According to LAK, zinc-blende Si0.5Sn0.5 (at 2 GPa) has a volume of 27.5 Å3/atom. According to PBEsol, rhombohedral LaLuAl2O6 (lanthanum lutetium aluminum oxide) [No. 155] has an E_form of -3.32 eV/atom.